DFT results

compound  case  theory  remark  Mg 2p3/2 core-level binding energy (CLBE, from the surface's pre-adsorption vacuum level, aligned to one measured peak) [eV]
pristine MgO(100)  surface Mg atom (bonded to 5 O, and to N of the adsorbate; 0.1 Å above the adsorbate-free surface's top heavy atom) beside intact adsorbed SiMe3(NMe2), adsorption density 0.71 nm⁻²  PBEsol ΔSCF on r2SCAN+rVV10 geometries  its lab check passed, but had no case like this; its calibration, in a metal, may not carry over  53.50